First-principles data

r²SCAN run on low-density amorphous InGaZnO₄ (5.24 g/cm³), Zn atom (neighbours O at 1.89, 1.93, 2.16 and 2.24 Å; nearest metal Ga at 2.70 Å; 2.95 Å from the defect) at an O vacancy (charge +2; the missing O was bonded to 1 In, 1 Ga and 1 Zn; nearest metals In at 2.5 Å, Zn at 2.7 Å, Ga at 2.8 Å, Zn at 3.0 Å and In at 3.1 Å) (remark: not checked against measurements; a learned potential made the glass; without the cell's charged background, about 0.2 eV higher per unit of positive charge; with the core hole its sign may differ) finished: Zn 1s binding energy shift in the initial-state approximation, relative to the Zn mean in the pristine film = 1.03 eV, initial-state zinc 1s core-electron binding energy minus that of the same atom without the defect = 0.52 eV